Crystal & Space group & System & Functional & Electron work function [eV] \\
\hline
Sc$_{3}$GeTe$_{2}$ & #166 & (01-15) slab & r2SCAN & 3.2 \\
In$_{3}$Sr$_{7}$N$_{2}$ & #65 & (041) slab & r2SCAN & 2.5 \\
V$_{2}$Lu$_{2}$O$_{7}$ & #12 & (20-1) slab & r2SCAN & 3.7 \\
Dy2CO & I41/amd & (101) surface & r2SCAN & 2.1 \\
ZnZr$_{3}$N & #63 & (130) slab & r2SCAN & 3.7 \\
Sc$_{2}$GeSe & #166 & (10-14) slab & r2SCAN & 4.1 \\
SnSc$_{5}$Te$_{5}$ & #12 & (101) slab & r2SCAN+rVV10 & 4.0 \\
LaIrSn & P-62m & (10-10) surface & r2SCAN & 2.8 \\
Ti4TaN4 & I4/m & (001) surface & r2SCAN & 2.9 \\
Rb$_{2}$Sb$_{3}$Te$_{6}$ & #12 & (10-1) slab & r2SCAN+rVV10 & 4.5 \\
NiYSi$_{2}$ & #63 & (100) slab, spin polarization neglected & r2SCAN & 4.2 \\
AgFe$_{3}$ & #221 & (221) slab & r2SCAN & 4.2 \\
Ho$_{5}$SiS$_{5}$ & #12 & (010) slab & r2SCAN & 3.3 \\
Al$_{3}$CoLu$_{2}$ & #194 & (11-22) slab & r2SCAN & 3.8 \\
Sc5Al3 & C2/m & (10-1) surface & r2SCAN & 3.5 \\
TmLu2Fe9 & R-3m & (11-26) surface & r2SCAN & 3.7 \\